| compound | symmetry | case | theory | remark | result |
|---|---|---|---|---|---|
| (101)-oriented tetragonal Mg4GaSn5 surface | P4/mmm, tetragonal | slab thickness = 9.9 Å | HISS | doubtful | density of states within about 0.2 eV of the Fermi energy 0.370 states/eV per atom |
| α-MoB2 | P6/mmm | (11-20) surface, 4.5 Å film | DFT (r2SCAN) | - | density of states within about 0.2 eV of the Fermi energy 0.558 states/eV per atom |
| (110)-oriented cubic EuHg surface | Pm-3m, cubic | slab thickness = 5.4 Å | PBEsol+SOC | doubtful | density of states within about 0.2 eV of the Fermi energy 1.796 states/eV per atom |
| (100)-oriented tetragonal Hf2Ir surface | I4/mmm, tetragonal | slab thickness = 8.1 Å | SG4 | - | density of states within about 0.2 eV of the Fermi energy 1.054 states/eV per atom |
| (100)-oriented tetragonal SrPdCuGe2 surface | I-4m2, tetragonal | slab thickness = 8.6 Å | hybrid DFT (HSE06) | - | density of states within about 0.2 eV of the Fermi energy 0.492 states/eV per atom |
| (110)-oriented tetragonal VW2Si6 surface | I4/mmm, tetragonal | slab thickness = 9.0 Å | optB88-vdW | - | density of states within about 0.2 eV of the Fermi energy 0.631 states/eV per atom |
| (101)-oriented tetragonal Ag3Cu surface | P4/nmm, tetragonal | slab thickness = 8.4 Å | r2SCAN+SOC | - | density of states within about 0.2 eV of the Fermi energy 0.349 states/eV per atom |
| Mg3RhGa2 | Immm | (001) surface, 7.7 Å film | r2SCAN+SOC | - | density of states within about 0.2 eV of the Fermi energy 0.497 states/eV per atom |
| tetragonal LaPtInGa2 | P4/nmm, tetragonal | - | optB88-vdW | - | density of states within about 0.2 eV of the Fermi energy 0.436 states/eV per atom |
| Pd8Ag | - | (100) thin film, approx. thickness: 8 Å, orientation: {110} (parent cubic basis), substitution: Au for outermost Pd | MVS | - | density of states within about 0.2 eV of the Fermi energy 0.890 states/eV per atom |
| Cu7Zn2 | - | (10-10) thin film, approx. thickness 12 Å, Au instead of the outermost Cu | DFT (r2SCAN) | - | density of states within about 0.2 eV of the Fermi energy 0.339 states/eV per atom |
| rhombohedral La2Pd6Al | R-3m, rhombohedral | - | DFT (LDA) | - | density of states within about 0.2 eV of the Fermi energy 0.337 states/eV per atom |
| Ca2LaIr | Pnma | (100) surface, 7.5 Å film | HSEsol | - | density of states within about 0.2 eV of the Fermi energy 0.684 states/eV per atom |
| (100)-oriented tetragonal Zr2ZnIn surface | I4/mmm, tetragonal | slab thickness = 8.7 Å | hybrid DFT (HSE06) | - | density of states within about 0.2 eV of the Fermi energy 0.731 states/eV per atom |
| tetragonal CsCo2S2 | I4/mmm, tetragonal | - | r2SCAN-L | - | density of states within about 0.2 eV of the Fermi energy 0.764 states/eV per atom; spin polarisation near the Fermi level 46.38 %; highest spin magnetic moment among all atomic sites 0.788 μ_B |
| (11-20)-oriented hexagonal Hf4C2AsSe surface | P-6m2, hexagonal | slab thickness = 6.8 Å | DFT (r2SCAN) | - | density of states within about 0.2 eV of the Fermi energy 0.413 states/eV per atom |